Simulation summary

| compound | system | functional | remark | result |
|---|---|---|---|---|
| amorphous In-Zn-O with In:Zn = 5:1 | In atom (bonded to 5 O at 2.10 to 2.36 Å), pristine, quenched model 6 | LAK on r2SCAN geometries | such values missed their lab check, which had only other elements; a learned potential made the glass | ¹¹⁵In quadrupolar coupling constant C_Q -202 MHz |
| amorphous-phase In2O3 | In atom (bonded to 6 O at 2.12 to 2.53 Å), pristine, quenched model 5 | r2SCAN with semicore states | such values missed their lab check, which had only other elements; a learned potential made the glass | ¹¹⁵In quadrupolar coupling constant C_Q -165 MHz |
| amorphous multicomponent oxide with In, Ga and Zn cations in a mole ratio of 5:1:3 | In atom (bonded to 5 O; 3.75 Å from the defect) at an O vacancy (charge +2; the missing O was bonded to 1 In and 3 Zn; nearest metals Zn at 2.2 Å, In at 2.2 Å, Zn at 2.3 Å, Zn at 2.3 Å and In at 2.8 Å) | r2SCAN | such values missed their lab check, which had only other elements; a learned potential made the glass | ¹¹⁵In quadrupolar coupling constant C_Q -135 MHz; quadrupolar asymmetry parameter ηQ 0.41 |
| amorphous In-Ga-O with In:Ga = 2:1 | In atom (bonded to 6 O; to 5 O without the defect; 2.71 Å from the defect) at interstitial H (charge +1; as a hydroxyl; nearest metals In at 2.5 Å, In at 2.6 Å, In at 2.7 Å, In at 2.7 Å and Ga at 3.2 Å) | HSE06 on r2SCAN geometries | such values missed their lab check, which had only other elements; a learned potential made the glass | ¹¹⁵In quadrupolar coupling constant C_Q 197 MHz |
| amorphous multicomponent oxide with In, Ga and Zn cations in a mole ratio of 4:1:1 | In atom (bonded to 5 O; 2.91 Å from the defect) at an O vacancy holding two H (charge 0; as two H on metals; the missing O was bonded to 3 In; nearest metals In at 2.1 Å, In at 2.2 Å, In at 2.2 Å, In at 3.0 Å and In at 3.4 Å) | LAK on r2SCAN geometries | such values missed their lab check, which had only other elements; a learned potential made the glass; the sign means little, as η is near 1 | ¹¹⁵In quadrupolar coupling constant C_Q 163 MHz |
| amorphous multicomponent oxide with In, Ga and Zn cations in a mole ratio of 2:3:1 | In atom (bonded to 5 O; to 6 O without the defect; 2.36 Å from the defect) at an O vacancy (charge +2; the missing O was bonded to 4 In; nearest metals In at 2.0 Å, In at 2.3 Å, In at 2.3 Å, In at 2.4 Å and Ga at 3.8 Å) | HSE06 on r2SCAN geometries | such values missed their lab check, which had only other elements; a learned potential made the glass; includes a lasting rearrangement of the glass | ¹¹⁵In quadrupolar coupling constant C_Q -201 MHz |
| amorphous multicomponent oxide with In, Ga and Zn cations in a mole ratio of 3:2:1 | In atom (bonded to 6 O at 2.13 to 2.34 Å), pristine, quenched model 7 | r2SCAN with semicore states | such values missed their lab check, which had only other elements; a learned potential made the glass; the sign means little, as η is near 1 | ¹¹⁵In quadrupolar coupling constant C_Q -84 MHz |
| amorphous In-Ga-O with In:Ga = 1:2 | In atom (bonded to 6 O at 2.05 to 2.30 Å), pristine, quenched model 6 | r2SCAN with semicore states | such values missed their lab check, which had only other elements; a learned potential made the glass | ¹¹⁵In quadrupolar coupling constant C_Q -200 MHz |
| amorphous In-Ga oxide (In:Ga = 1:1) | In atom (neighbours O at 2.13, 2.15, 2.16, 2.17, 2.19 and 2.31 Å; nearest metal Ga at 2.95 Å; 2.83 Å from the defect) at interstitial H (charge +1; as a hydroxyl; nearest metals Ga at 2.5 Å, In at 2.6 Å, Ga at 2.6 Å, Ga at 2.7 Å and In at 2.8 Å) | r2SCAN | such values missed their lab check, which had only other elements; a learned potential made the glass; includes a lasting rearrangement of the glass | ¹¹⁵In quadrupolar coupling constant C_Q -161 MHz; quadrupolar asymmetry parameter ηQ 0.35 |
| amorphous In-Zn-O with In:Zn = 2:1 | In atom (bonded to 5 O; 2.55 Å from the defect) at interstitial H (charge -1; as a hydroxyl; nearest metals In at 2.4 Å, In at 2.5 Å, Zn at 2.6 Å, In at 2.7 Å and In at 2.8 Å) | HSE06 on r2SCAN geometries | such values missed their lab check, which had only other elements; a learned potential made the glass; it may ionize in a larger cell; metals trap two of the electrons, and in HSE06 such forms are almost never as stable as charge +1; includes a lasting rearrangement of the glass | ¹¹⁵In quadrupolar coupling constant C_Q 102 MHz |
| amorphous multicomponent oxide with In, Ga and Zn cations in a mole ratio of 2:1:1 | In atom (bonded to 6 O; 3.27 Å from the defect) at interstitial H (charge +1; as a hydroxyl; nearest metals Zn at 2.5 Å, In at 2.5 Å, Ga at 2.7 Å, In at 2.7 Å and In at 2.9 Å) | HSE06 on r2SCAN geometries | such values missed their lab check, which had only other elements; a learned potential made the glass; includes a lasting rearrangement of the glass | ¹¹⁵In quadrupolar coupling constant C_Q 126 MHz |
| amorphous In-Ga-Zn oxide (In:Ga:Zn = 5:1:6) | In atom (with a share of the trapped electrons; neighbours O at 2.08, 2.11 and 2.18 Å; nearest metal In at 2.96 Å; 1.5 Å from the defect) at an O vacancy (charge 0; the missing O was bonded to 3 In; nearest metals In at 1.5 Å, In at 2.2 Å, In at 2.6 Å, In at 3.5 Å and Zn at 3.5 Å) | LAK on r2SCAN geometries | such values missed their lab check, which had only other elements; a learned potential made the glass; includes a lasting rearrangement of the glass; the sign means little, as η is near 1 | ¹¹⁵In quadrupolar coupling constant C_Q -191 MHz; quadrupolar asymmetry parameter ηQ 0.91 |